Computed values

Q: What does r2SCAN with HSE06 band edges give for Er on Al's site in ScAl7N8 in Cm (an ordered alloy, on the 2a site with 4 N neighbours at a mean 1.91 Å) (remark: a further charge may be stable)?
A: The sole stable charge state is 0.00 e.

Task: estimate the HSE06 result for the point defect Cd_Zn in zinc blende ZnS.
Answer: sole stable charge state 0.00 e

Task: estimate the r2SCAN+rVV10 with HSE06 band edges result for the point defect Se_S in CdI2-type HfS₂.
Answer: sole stable charge state 0.00 e

Q: What does HSE06 give for the point defect Er_Ga in luzonite Ga₀.₇₅Al₀.₂₅As in P-43m (atomically ordered alloy)?
A: The sole stable charge state is 0.00 e.

Q: What does DD-RSH-CAM give for the point defect Y_Al in ordered In₀.₅Al₀.₅P in P-4m2?
A: The sole stable charge state is 0.00 e.

Task: estimate the DD-RSH-CAM result for the point defect Co_Mg in ordered Mg₀.₂₅Zn₀.₇₅Se in P-43m (atomically ordered alloy) (remark: this method missed its lab check).
Answer: sole stable charge state 0.00 e

Q: What does HSE06 give for the point defect Mn_Cd in zinc blende CdS (remark: this method missed its lab check)?
A: The sole stable charge state is 0.00 e.

Q: What does HSE06 give for interstitial Pt in BiSbTe3 in P2/m (an ordered alloy) (remark: a lower state may be missing; a further charge may be stable; a charge may not be stable; this method missed its lab check)?
A: The sole stable charge state is 0.00 e.

Q: What does DD-RSH-CAM give for the point defect Arᵢ in gamma-InSe in R3m (remark: a lower state may be missing; a further charge may be stable; this method missed its lab check)?
A: The sole stable charge state is 0.00 e.

Q: What does DD-RSH-CAM give for B on Al's site in InAl3P4 in P-43m (an ordered alloy)?
A: The sole stable charge state is 0.00 e.

Task: estimate the HSE06 result for the point defect Sc_Ga in ordered Ga₀.₇₅Al₀.₂₅P in P-43m (atomically ordered alloy).
Answer: sole stable charge state 0.00 e

Q: What does r2SCAN with HSE06 band edges give for the point defect Te_Se in ordered ZnSe₀.₂₅S₀.₇₅ in P-43m (atomically ordered alloy)?
A: The sole stable charge state is 0.00 e.